crystal  case  method  remark  result
In-Zn-O in the amorphous phase (In:Zn at. ratio 1:2)  Zn atom (bonded to 4 O at 1.92 to 2.04 Å) (the lower in coupling of 2 such), sample 7, generated by quenching, no defect introduced  LAK on r2SCAN geometries  such values missed their lab check; a learned potential made the glass  ⁶⁷Zn quadrupolar coupling constant C_Q 9.6 MHz
Ga-Zn-O in the amorphous phase (Ga:Zn at. ratio 1:5)  Zn atom (bonded to 4 O at 1.96 to 2.06 Å), sample 3, generated by quenching, no defect introduced  r2SCAN with semicore states  such values missed their lab check; a learned potential made the glass  ⁶⁷Zn quadrupolar coupling constant C_Q -20.6 MHz
Ga-Zn-O in the amorphous phase (Ga:Zn at. ratio 1:2)  Zn atom (bonded to 3 O and 1 H; to 3 O without the defect; 1.79 Å from the defect) at interstitial H (charge -1; as H on metal; nearest metals Zn at 1.7 Å, Zn at 1.8 Å, Zn at 1.9 Å, Zn at 2.6 Å and Zn at 3.3 Å)  LAK on r2SCAN geometries  such values missed their lab check; a learned potential made the glass; usually not the lowest form at this charge  ⁶⁷Zn quadrupolar coupling constant C_Q 22.2 MHz
In-Zn-O in the amorphous phase (In:Zn at. ratio 1:5)  Zn atom (bonded to 4 O; 3.48 Å from the defect) at an O vacancy (charge +2; the missing O was bonded to 1 In and 3 Zn; nearest metals Zn at 2.2 Å, In at 2.3 Å, Zn at 2.3 Å, Zn at 2.5 Å and Zn at 3.3 Å)  r2SCAN  such values missed their lab check; a learned potential made the glass; the sign means little, as η is near 1  ⁶⁷Zn quadrupolar coupling constant C_Q 11.0 MHz; electric-field-gradient (EFG) asymmetry η 0.95
amorphous In-Zn oxide (In:Zn = 1:3)  Zn atom (bonded to 4 O and 1 H; to 4 O without the defect; 2.02 Å from the defect) at interstitial H (charge -1; as H on metal; nearest metals Zn at 1.6 Å, Zn at 1.7 Å, Zn at 2.0 Å, Zn at 2.6 Å and Zn at 3.4 Å)  LAK on r2SCAN geometries  such values missed their lab check; a learned potential made the glass; usually not the lowest form at this charge  ⁶⁷Zn quadrupolar coupling constant C_Q 15.7 MHz